## CoRu3Ta4 (space group I4/mmm)
DFT (r2SCAN) results
volume: 15.5 Å³ per atom

## WHfO4 (space group I41md)
mBEEF results
volume: 11.7 Å³ per atom

## Ga5NPAs3 (space group P1), ordering with Cm symmetry, 42% of pairs unlike
GFN1-xTB (tight binding) results
volume: 21.0 Å³ per atom

## In4AlP3Bi2 (space group I-4m2)
DFT-PBEsol results
volume: 28.9 Å³ per atom

## Ni5Cu (space group P-6m2), +0.75% biaxial strain in the (0001) plane
DFT (LDA) results
volume: 10.3 Å³ per atom

## MoV4Ti (space group Cmmm)
HISS results
volume: 13.9 Å³ per atom

## Ni7Ge2Si2 (space group P3m1), at 9 GPa
DFT (r2SCAN) results
volume: 11.2 Å³ per atom

## HfBa2GeO6 (space group P4/mmm)
DFT (LDA) results
volume: 12.9 Å³ per atom

## Ni3CoNb2 (space group Cmmm)
PET-OMat-S (machine-learned potential) results
volume: 13.1 Å³ per atom

## Pt2Co3Fe3 (space group Fmmm), -0.75% equibiaxial strain in (010)
EAM (force field) results
volume: 11.8 Å³ per atom

## Co5Zr (space group P6/mmm)
HSEsol results
remark: doubtful
volume: 13.0 Å³ per atom

## Hf2TiPd4P4 (space group Pm)
GAM results
volume: 15.6 Å³ per atom

## Zr5S4 (space group I4/m), +1.5% equibiaxial strain in (001)
SevenNet-l3i5 (machine-learned potential) results
volume: 21.6 Å³ per atom

## GaHf2Si2 (space group Immm)
DFT (r2SCAN) results
volume: 16.7 Å³ per atom

## Co8MoWTa2 (space group P3m1)
r²SCAN+rVV10 results
volume: 12.4 Å³ per atom

## Ca2BiTaO6 (space group Fm-3m)
DFT-PBEsol results
volume: 15.0 Å³ per atom